DFT results

According to RPBE//rev-vdW-DF2, the elementary step RhCl(PF₃)* → Rh(PF₃)* + Cl* at the Al/Rh-terminated (110) surface of RhAl (remark: this method puts whole depositions too far uphill) has a reaction energy (each species adsorbed separately) of 0.12 eV.
At the RPBE//rev-vdW-DF2 level, the reaction Al(N(CH3)2)2(CH3)* → Al(N(CH3)2)(CH3)* + N(CH3)2* on Al-terminated γ-TiAl(110) (remark: this method puts whole depositions too far uphill) shows a reaction energy (each species adsorbed separately) of 0.00 eV.
According to r2SCAN on r2SCAN+rVV10 geometries, the reaction Al-O + NH3 → Al-NH2 + H-O of one molecule with one Al-O bond in amorphous HfAl₂O₅ network (on average for 3 bonds taken as representative) (remark: the same calculation in r2SCAN+rVV10 missed its lab check on reaction energies; a learned potential made the glass; the search is unsure in glasses with a metal; at some sites the attacked bond doesn't fully break) has a reaction energy (from the free gas and the empty glass, negative if favourable) of 1.88 eV.
At the optB88-vdW//rev-vdW-DF2 level, the reaction C2* → 2 C* on Al/Sc-terminated Al3Sc(111) precovered with 13.8 Al per nm² (supercell area of 1.16 nm²) (remark: not checked against measurements) shows a reaction energy (each species adsorbed separately) of -1.10 eV.